{"formula": "Ti2PdCu2Zn2", "sg": "R-3m", "case": "neutral Zn-on-Pd antisite defect, 28-atom cell, from the pure elements", "xc": "r2SCAN", "formation energy [eV]": 0.7}
{"formula": "Rh4Al", "sg": "I4/m", "case": "(110) slab, 16.9 Å film", "xc": "HSE06", "remark": "doubtful: it includes the strain energy of another functional's geometry", "surface energy [J/m2]": 2.5}
{"formula": "La2RuAlO6", "sg": "R-3", "case": "(11-20) surface, 11.1 Å film", "xc": "r²SCAN+D3(BJ)-ATM", "electron affinity [eV]": 4.0}
{"formula": "rhombohedral HoOF", "case": "(0001) slab, 6.3 Å film", "xc": "HSE06", "electron affinity [eV]": 1.5}
{"formula": "BiNO4", "sg": "Aem2", "case": "2D slab, 1 layer", "xc": "HSE06+D3", "ionization energy [eV]": 9.4}
{"formula": "Mo2VReTe8", "sg": "Imm2", "case": "neutral Re-on-Mo antisite, 24-atom cell, from the pure elements", "xc": "LDA", "remark": "doubtful: it includes the strain energy of another functional's geometry", "formation energy [eV]": 1.7}
{"formula": "LaAg4Sn", "sg": "F-43m", "case": "neutral Sn vacancy, 24-atom cell, from the pure elements", "xc": "PBEsol", "formation energy [eV]": 0.7}
{"formula": "YPt2Ge2", "sg": "P4/nmm", "xc": "SevenNet-l3i5 (machine-learned potential)", "remark": "doubtful: it relaxed to a cell whose proportions differ from the given one's by over 8%", "formation energy [eV/atom]": -0.9}
{"formula": "BeTlSbCl6", "sg": "P3", "case": "2D slab, 2 layers", "xc": "HSE12s", "remark": "doubtful", "electron affinity [eV]": 1.5}
{"formula": "AgH2SO5", "sg": "P-1", "case": "neutral vacant Ag site (site 2 of 2), 36-atom cell", "xc": "r²SCAN+D3(BJ)-ATM", "net spin moment of the cell [μB]": 1, "largest spin moment on one atom [μB]": 0.461}
{"formula": "Fe4TiSi3", "sg": "P4/mmm", "case": "substitutional N impurity at the Si site (site 3 of 3), 1 in 12", "xc": "HSE06", "substitution energy [eV]": 3.8}
{"formula": "pyrochlore Y2V2O7", "case": "substitutional Ni impurity at the vanadium site, 1 in 8", "xc": "PBEsol", "density of states within about 0.4 eV of the Fermi level [states/eV per atom]": 0.386, "spin polarisation near the Fermi level [%]": 73.08, "net spin moment of the cell [μB]": 6.781, "largest spin moment on one atom [μB]": 1.107}
{"formula": "TaMo3S6Se2", "sg": "P-6m2", "case": "substitutional I impurity at the Se site, 1 in 8", "xc": "rVV10", "density of states within about 0.4 eV of the Fermi level [states/eV per atom]": 0.196}
{"formula": "Ba3NiN2O", "sg": "P4/mmm", "case": "substitutional As impurity at the O site, 1 in 4", "xc": "r2SCAN", "lattice constant a [Å]": 4.120, "lattice constant c [Å]": 9.322, "mean distance from the doped site to its 6 nearest neighbours [Å]": 3.059, "change in volume per atom [%]": 5.448}
{"formula": "NbAs2", "sg": "C2/m", "case": "substitutional Ni impurity at the As site (8-fold site), 1 in 24", "xc": "TM", "remark": "doubtful: it includes the strain energy of another functional's geometry", "substitution energy [eV]": 2.6}
{"formula": "Cu2GeTe3", "sg": "Imm2", "case": "(010) slab, 6.3 Å film", "xc": "r2SCAN", "surface energy [J/m2]": 0.3}